Simulation summary

Task: estimate the r²SCAN result for triclinic Gd<sub>4</sub>O<sub>12</sub>Zr<sub>3</sub> (space group #2) (300 K).
Answer: 3rd-order/2nd-order force ratio in percent for thermal displacements with classical statistics 14, percentage of the inverse lifetime of heat-carrying phonons due to four-phonon collisions 4 and Wigner coherence term as a percentage of total κ<sub>L</sub> 8

Task: estimate the r²SCAN result for CoMn2Ti2S8 (space group C2/m).
Answer: one-dimensional rms displacement of Co atoms at 0 K 0.048 angstrom, one-dimensional rms displacement of Mn atoms at 0 K 0.045 angstrom, one-dimensional rms displacement of Ti atoms at 0 K 0.051 angstrom and one-dimensional rms displacement of S atoms at 0 K 0.051 angstrom